Computed values

formula; space group; case; theory; remark; conduction band minimum below the vacuum level [eV]; lab value
HfSSe; P21/m; isolated sheet, 2 layers; rSCAN; -; 5.08; -
ordered GeAs0.5P0.5; Cm; isolated sheet, 1 layer; PBE+D3; doubtful; 3.66; -
Mg4ZnO5; C2/m; (100) surface, 4.3 Å film; PBEsol; -; 3.91; -
B3 AlAs(110); -; 10.1 Å film; PBE0@PBE; -; 4.05; AlAs (zincblende, F-43m): electron affinity 3.51 eV (298 K)
In4TeSeS2; Cm; isolated sheet, 2 layers; HSE06@PBE; doubtful; 4.02; -
SiV2MoO10; P-4; isolated sheet, 1 layer; vdW-DF-C09; -; 6.44; -
LiInS2; -; (11-20) film, about 8 Å thick (on the ordered crystal's own axes), with Se for the outermost S; PBEsol; -; 3.94; -
MgSn2O3(010); P21/m; 6.0 Å film; PBE; -; 3.09; -